When Cu2Ga2TeS3 (space group C2, No. 5) is calculated with DFT-r2SCAN, the bulk modulus is 75 GPa.
We ran DFT-HSE06 on ZnGa8V7O24 (zinc gallium vanadium oxide) (space group P-3m1, No. 164) and found that its density is 5.49 g/cm³ and its energy above competing phases is 84 meV/atom.
We ran DFT-HSE06 on perovskite InCrO3 and found that its computed least direct gap is 3.32 eV and its computed band gap with spin-orbit coupling is 3.08 eV.
We ran BEEF-vdW, on RPBE's structures on the AgGeAsSe(0001) surface (space group R3m, No. 160) (remark: relaxed again to a volume 8% larger than its try's) and found that its adsorption energy of HCOO by BEEF-vdW is -0.49 eV.